a free-standing (111) film of 2 cation layers cut from polar orthorhombic (Pca21) ZrO2, polar axis c, with 4 H2O taken up on each face and 1 × (H⁺ taken off on the positive face and H⁺ added on the negative face) per 46 Å² cell
functional: r²SCAN+rVV10
remark: not checked against measurements
average bond length of OH coordinated to 2 cations on the negatively polarized surface: 2.23 Å
mean net charge from Bader analysis of OH with 2 cation neighbours on the polarisation's negative face: -0.71 e
mean Bader charge of H2O bound to no cations (at the polarization's negative face): -0.02 e
mean bond distance of H₂O with 1 neighboring cation at the surface with negative polarization charge: 2.36 Å
average Bader charge qB of H₂O attached to 1 cation on the negatively polarised face: 0.00 e

t-HfO₂ (001) slab in vacuum (P42/nmc, 6 cation layers), hkl in the 3.6 × 3.6 × 5.2 Å cell setting, 1 HF/25 Å² adsorbed on each face
functional: r²SCAN+rVV10
remark: not checked against measurements; the film left that phase as it relaxed, and what it became depends on the search; sensitive to the arrangement of H
mean bond distance of OH bridging 2 cations on the side with the higher vacuum level: 2.14 Å
⟨q_Bader⟩ for OH coordinated by 2 cations on the higher-E_vac surface: -0.67 e

free-standing (211) slab of antipolar orthorhombic (Pbca) Hf₀.₅Zr₀.₅O₂ with 5 cation layers, 4 H₂O adsorbed on each side of the slab per 90 Å² cell, Hf and Zr on alternating planes, indexed to a 10.0 × 5.2 × 5.1 Å bulk cell
functional: r²SCAN+rVV10
remark: not checked against measurements; sensitive to the arrangement of H
mean bond distance of OH bridging 2 cations on the side with the higher vacuum level: 2.21 Å
⟨q_Bader⟩ for OH coordinated by 2 cations on the higher-E_vac surface: -0.69 e
average cation–H₂O bond length for H₂O coordinated to 1 cation on the higher-vacuum-level face: 2.28 Å
mean net charge per H₂O from Bader analysis (bound to 1 cation, higher-vacuum-level face): 0.03 e